At the r2SCAN molecular dynamics level, the recoil ejection of Cl from the surface of Si(100)-(2×1):H surface (one H per dimer atom) after substitution of Cl for H at 3.4 sites/nm² (5.028 eV Cl recoil perpendicular to and away from the surface, outermost site, 1 Cl–Si surface bond, cell area 1.18 nm², 0 K, one run) shows a greatest force pulling the Cl back of 2.64 eV/Å, a rise of the Cl at the greatest force of 0.60 Å, an angle of its flight from the normal (as the Cl comes clear) of 19 degrees, a kinetic energy of its lateral motion (as the Cl comes clear) of 0.05 eV, a kinetic energy of the slab (as the Cl comes clear) of 0.35 eV and a largest displacement in the slab (as the Cl comes clear) of 0.26 Å.
According to r2SCAN+rVV10, Al_4/α-cristobalite SiO2(101), F coverage 4.9 per nm² (most stable flat-lying geometry) has a shortest Al-Al distance within the cluster of 2.53 Å, a shortest distance to a surface F atom of 3.34 Å, a net Bader charge on the cluster of 0.12 e, a net Hirshfeld spin moment on the cluster of 0.0 μB and an adhesion energy against the free cluster frozen in this shape (positive if bound) of 0.35 eV.
At the r2SCAN on r2SCAN+rVV10 geometries level, a surface Cu atom (bonded to O; 2.8 Å below the adsorbate-free surface's top heavy atom) beside the adsorbed product of the step HfCl4 → HfCl3* + Cl* on bare Cu2O(111) (coverage 0.81 per nm²) (remark: another termination may be more stable; the surface is metastable, as it has a lower form; the product may have lower forms) shows a Bader charge of Cu (ground state) of 0.25 e.
At the LDA level, (Mg, Zr) co-doped layered hexagonal AlN with 25% Mg and 25% Zr on the cation sites, layers held flat (zero external stress, random alloy modelled by one Al24Mg12Zr12N48 SQS) (remark: not checked against measurements) shows a lattice constant a of 3.469 Å and a lattice constant c of 4.306 Å.